According to LDA, Y5Sc3As2P6 in R-3m (remark: doubtful: it includes the strain energy of another functional's geometry) has a mixing energy relative to Y5Sc3As8 and Y5Sc3P8 in the R-3m structure of 2.814 meV per atom.